According to LDA, barium-doped Hf₀.₅Zr₀.₅O₂ in the polar Pca2_1 phase, Ba on 3.12% of cation sites with compensating V_O on 1.56% of O sites (epitaxially strained to the (001) plane of the polar phase at +2% biaxial strain, in its own lowest-energy orientation, single Zr₁₆Hf₁₅BaO₆₃ SQS) (remark: not checked against measurements) has a total energy relative to the ferroelectric orthorhombic (Pca2_1) film of -14.9 meV per formula unit. At the GGA-PBEsol level, tetragonal (P42/nmc) ZrO2 with Lu on 6.25% of the cation sites and compensating vacancies on 1.56% of the O sites (clamped to the polar phase's (001) plane at -2% biaxial strain, in its own lowest orientation, one quasi-random Zr30Lu2O63 cell) (remark: the same calculation in r2SCAN+rVV10 missed its lab check) shows a total energy relative to the ferroelectric orthorhombic (Pca2_1) film of -9.7 meV per formula unit. According to r2SCAN+rVV10, charge-compensated Y-doped HfO₂, space group Pbcn (No. 60), 6.25% cation-site doping, 1.56% of O sites vacant (epitaxially strained to the (001) plane of the polar phase at -2% biaxial strain, in its own lowest-energy orientation, single Hf₃₀Y₂O₆₃ SQS) (remark: not checked against measurements) has a total energy relative to the ferroelectric orthorhombic (Pca2_1) film of 55.7 meV per formula unit. At the HSE06 on r2SCAN+rVV10 geometries level, antipolar orthorhombic (Pbca) ZrO2 with Sc on 12.5% of the cation sites and compensating vacancies on 3.12% of the O sites (clamped to the polar phase's (001) plane at 0% biaxial strain, in its own lowest orientation, one quasi-random Zr28Sc4O62 cell) (remark: not checked against measurements) shows a total energy relative to the ferroelectric orthorhombic (Pca2_1) film of 3.4 meV per formula unit.